Calculated properties

When La3HfSb5 [P63/mcm] (r2SCAN structure) is calculated with LAK + Boltzmann transport with a constant relaxation time (remark: the same calculation in r2SCAN missed its lab check on Hall coefficients for a constant mean free path; without dispersion, so weakly bound layers or chains may lie too far apart; may not be converged; so anisotropic that a polycrystal's value can lie far from the mean), the ordinary Hall coefficient for B ∥ a and ω$_{cτ}$ ≪ 1 at 295 K (R$_H$ < 0 for electrons) is 10.2 ×10⁻¹⁰ m³/C, the normal Hall coefficient at 295 K in a weak magnetic field parallel to c (negative for n-type conduction) is 4.13 ×10⁻¹⁰ m³/C and the orientationally averaged weak-field ordinary Hall coefficient at 295 K is 8.18 ×10⁻¹⁰ m³/C.
We ran PBEsol + Boltzmann transport with a constant relaxation time on ZrMoSi [Pnma] (r2SCAN-optimized geometry with lattice parameters b < a < c) (remark: the same calculation in r2SCAN missed its lab check on Hall coefficients for a constant mean free path; a component's sign depends on the scattering that is assumed) and found that its ordinary Hall coefficient for B ∥ a and ω$_{cτ}$ ≪ 1 at 295 K (R$_H$ < 0 for electrons) is -1.10 ×10⁻¹⁰ m³/C, its ordinary Hall coefficient R$_0$ at 295 K in a weak field parallel to b (negative for electron-like carriers) is -6.25 ×10⁻¹⁰ m³/C, its normal Hall coefficient at 295 K in a weak magnetic field parallel to c (negative for n-type conduction) is -1.35 ×10⁻¹⁰ m³/C and its orientationally averaged weak-field ordinary Hall coefficient at 295 K is -2.90 ×10⁻¹⁰ m³/C.
We ran HSE06 + Boltzmann transport with a constant mean free path on RbAu$_5$ [P6/mmm] (relaxed using the r2SCAN functional) (remark: the same calculation in r2SCAN missed its lab check; a component's sign depends on the scattering that is assumed) and found that its ordinary Hall coefficient for B ∥ a and ω$_{cτ}$ ≪ 1 at 295 K (R$_H$ < 0 for electrons) is -1.14 ×10⁻¹⁰ m³/C, its normal Hall coefficient at 295 K in a weak magnetic field parallel to c (negative for n-type conduction) is -3.65 ×10⁻¹⁰ m³/C and its orientationally averaged weak-field ordinary Hall coefficient at 295 K is -1.97 ×10⁻¹⁰ m³/C.
When rock salt YS [Fm$\bar{3}$m] (relaxed using the r2SCAN functional) is calculated with LAK + Boltzmann transport with a constant mean free path (remark: the same calculation in r2SCAN missed its lab check), the ordinary R$_H$ (295 K, B → 0) is -2.10 ×10⁻¹⁰ m³/C.
When HgTaS$_2$ [R$\bar{3}$m] (relaxed using the r2SCAN functional) is calculated with HSE06 + Boltzmann transport with a constant relaxation time (remark: the same calculation in r2SCAN missed its lab check on Hall coefficients for a constant mean free path; without dispersion, so weakly bound layers or chains may lie too far apart; the lattice has imaginary phonons at 295 K in one or more functionals; so anisotropic that a polycrystal's value can lie far from the mean), the ordinary Hall coefficient for B ∥ a and ω$_{cτ}$ ≪ 1 at 295 K (R$_H$ < 0 for electrons) is -1.73 ×10⁻¹⁰ m³/C, the normal Hall coefficient at 295 K in a weak magnetic field parallel to c (negative for n-type conduction) is -3.13 ×10⁻¹⁰ m³/C and the orientationally averaged weak-field ordinary Hall coefficient at 295 K is -2.19 ×10⁻¹⁰ m³/C.
We ran r²SCAN + SOC + Boltzmann transport with a constant mean free path on Y3WB7 [Cmcm] (r2SCAN structure, axes a < c < b) (remark: the same calculation in r2SCAN missed its lab check) and found that its ordinary Hall coefficient for B ∥ a and ω$_{cτ}$ ≪ 1 at 295 K (R$_H$ < 0 for electrons) is -25.4 ×10⁻¹⁰ m³/C, its ordinary Hall coefficient R$_0$ at 295 K in a weak field parallel to b (negative for electron-like carriers) is -59.9 ×10⁻¹⁰ m³/C, its normal Hall coefficient at 295 K in a weak magnetic field parallel to c (negative for n-type conduction) is -6.83 ×10⁻¹⁰ m³/C and its orientationally averaged weak-field ordinary Hall coefficient at 295 K is -30.7 ×10⁻¹⁰ m³/C.
When BaAlGe [P$\bar{6}$m2] (relaxed using the r2SCAN functional) is calculated with r²SCAN + Boltzmann transport with a constant relaxation time (remark: this method missed its lab check on Hall coefficients for a constant mean free path; the lattice has imaginary phonons at 295 K in one or more functionals; so anisotropic that a polycrystal's value can lie far from the mean), the ordinary Hall coefficient for B ∥ a and ω$_{cτ}$ ≪ 1 at 295 K (R$_H$ < 0 for electrons) is 5.14 ×10⁻¹⁰ m³/C, the normal Hall coefficient at 295 K in a weak magnetic field parallel to c (negative for n-type conduction) is -2.94 ×10⁻¹⁰ m³/C and the orientationally averaged weak-field ordinary Hall coefficient at 295 K is 2.45 ×10⁻¹⁰ m³/C.
When Pt3Si [Pnma] (r2SCAN structure, axes c < a < b) is calculated with HSE06 + Boltzmann transport with a constant relaxation time (remark: the same calculation in r2SCAN missed its lab check on Hall coefficients for a constant mean free path; a component's sign depends on the scattering that is assumed), the ordinary Hall coefficient for B ∥ a and ω$_{cτ}$ ≪ 1 at 295 K (R$_H$ < 0 for electrons) is 10.8 ×10⁻¹⁰ m³/C, the ordinary Hall coefficient R$_0$ at 295 K in a weak field parallel to b (negative for electron-like carriers) is -2.54 ×10⁻¹⁰ m³/C, the normal Hall coefficient at 295 K in a weak magnetic field parallel to c (negative for n-type conduction) is 11.9 ×10⁻¹⁰ m³/C and the orientationally averaged weak-field ordinary Hall coefficient at 295 K is 6.74 ×10⁻¹⁰ m³/C.